First-principles data

1. clean (111) facet of Cu, RuO4 adsorbed on a full inhibitor layer of isopropanol (bound by iPrOH → C3H7O* + ½ H2; 3.4 per nm²), less one molecule per cell,, 1.48 nm² supercell: transition-state theory on rev-vdW-DF2//r²SCAN+rVV10 (remark: not checked against measurements; the inhibitors move aside, over an unknown barrier; with estimated vibrations) Arrhenius desorption activation energy of the intact molecule at 250 °C 2.68 eV, log10 of the molecular desorption rate constant in s⁻¹ at 150 °C -14.9, log10 of the molecular desorption rate constant in s⁻¹ at 250 °C -8.8, log10 of the molecular desorption rate constant in s⁻¹ at 350 °C -4.6
2. a-SiO2 (4.1 OH/nm²), dicarbonyl(methylcyclopentadienyl)(nitrosyl)molybdenum adsorbed on a full inhibitor layer of bis(dimethylamino)dimethylsilane (bound by SiMe2(NMe2)2 + H* → SiC4H12N* + C2H7N; 2.1 per nm²), 1.45 nm² supercell: transition-state theory on r²SCAN+rVV10 (remark: not checked against measurements; one patch of a glass that a learned potential made; the slab has a lower form; with estimated vibrations) Arrhenius desorption activation energy of the intact molecule at 250 °C 0.65 eV, log10 of the frequency factor for molecular desorption in s⁻¹ at 250 °C 17.9, log10 of the molecular desorption rate constant in s⁻¹ at 150 °C 10.1, log10 of the molecular desorption rate constant in s⁻¹ at 250 °C 11.6, log10 of the molecular desorption rate constant in s⁻¹ at 350 °C 12.6
3. chlorinated monoclinic HfO2(-111), with 2.3 terminal Cl and 6.9 bridging Cl per nm², aniline adsorbed, 1.31 nm² cell: transition-state theory on r²SCAN+rVV10 (remark: not checked against measurements; includes the strain of a crowded layer) Arrhenius desorption activation energy of the intact molecule at 250 °C 0.55 eV, log10 of the frequency factor for molecular desorption in s⁻¹ at 250 °C 17.1, log10 of the molecular desorption rate constant in s⁻¹ at 150 °C 10.6, log10 of the molecular desorption rate constant in s⁻¹ at 250 °C 11.9, log10 of the molecular desorption rate constant in s⁻¹ at 350 °C 12.7
4. clean (110) facet of W, tetrakis(dimethylamido)hafnium adsorbed on a full inhibitor layer of phenol (bound by phenol → C6H5O* + ½ H2; 2.7 per nm²), less one molecule per cell,, 1.48 nm² supercell: transition-state theory on optB88-vdW//r²SCAN+rVV10 (remark: not checked against measurements; its electronic state is in doubt; with estimated vibrations) Arrhenius desorption activation energy of the intact molecule at 250 °C 1.03 eV, log10 of the molecular desorption rate constant in s⁻¹ at 150 °C 6.8, log10 of the molecular desorption rate constant in s⁻¹ at 250 °C 9.2, log10 of the molecular desorption rate constant in s⁻¹ at 350 °C 10.7
5. Mo(110)-(2×1)-O (0.5 ML, threefold hollow sites), bis(ethylcyclopentadienyl)ruthenium adsorbed, 1.12 nm² supercell: transition-state theory on rev-vdW-DF2//r²SCAN+rVV10 (remark: not checked against measurements) Arrhenius desorption activation energy of the intact molecule at 250 °C 0.84 eV, log10 of the molecular desorption rate constant in s⁻¹ at 150 °C 7.4, log10 of the molecular desorption rate constant in s⁻¹ at 250 °C 9.3, log10 of the molecular desorption rate constant in s⁻¹ at 350 °C 10.6, log10 of the molecular desorption rate constant in s⁻¹ at 450 °C 11.5
6. bare Ru(0001), bis(cyclopentadienyl)cobalt adsorbed on a full inhibitor layer of butanethiol (bound by BuSH → C4H9S* + ½ H2; 5.7 per nm²), 1.57 nm² cell: transition-state theory on optB88-vdW//r²SCAN+rVV10 (remark: not checked against measurements; with estimated vibrations) Arrhenius desorption activation energy of the intact molecule at 250 °C 0.64 eV, log10 of the molecular desorption rate constant in s⁻¹ at 150 °C 8.8, log10 of the molecular desorption rate constant in s⁻¹ at 250 °C 10.3, log10 of the molecular desorption rate constant in s⁻¹ at 350 °C 11.3
7. clean TiN(100), TiBr4 adsorbed, 1.16 nm² supercell: transition-state theory on optB88-vdW//r²SCAN+rVV10 (remark: not checked against measurements) Arrhenius desorption activation energy of the intact molecule at 250 °C 3.83 eV, log10 of the molecular desorption rate constant in s⁻¹ at 150 °C -27.4, log10 of the molecular desorption rate constant in s⁻¹ at 250 °C -18.7, log10 of the molecular desorption rate constant in s⁻¹ at 350 °C -12.7, log10 of the molecular desorption rate constant in s⁻¹ at 450 °C -8.5
8. disordered RuO2 on Ru(0001) with an OH density of 3.8 nm⁻² (ruthenium native-oxide model), bis(ethylcyclopentadienyl)ruthenium adsorbed on a full inhibitor layer of acetylacetone (enol) (bound by Hacac + OH* → C5H7O2* + H2O; 2.5 per nm²), less one molecule per cell,, 1.57 nm² supercell: transition-state theory on optB88-vdW//r²SCAN+rVV10 (remark: not checked against measurements; its electronic state is in doubt; one patch of a glass that a learned potential made; with estimated vibrations) Arrhenius desorption activation energy of the intact molecule at 250 °C 1.43 eV, log10 of the molecular desorption rate constant in s⁻¹ at 150 °C 1.2, log10 of the molecular desorption rate constant in s⁻¹ at 250 °C 4.5, log10 of the molecular desorption rate constant in s⁻¹ at 350 °C 6.7
9. amorphous Si3N4 with 4.3 F and 4.3 NH per nm², (1-ethyl-1,4-cyclohexadiene)(ethylbenzene)ruthenium adsorbed, 1.16 nm² cell: transition-state theory on rev-vdW-DF2//r²SCAN+rVV10 (remark: not checked against measurements; crowded by its periodic images; one patch of a glass that a learned potential made; the slab has a lower form) Arrhenius desorption activation energy of the intact molecule at 250 °C 0.73 eV, log10 of the molecular desorption rate constant in s⁻¹ at 150 °C 9.6, log10 of the molecular desorption rate constant in s⁻¹ at 250 °C 11.3, log10 of the molecular desorption rate constant in s⁻¹ at 350 °C 12.4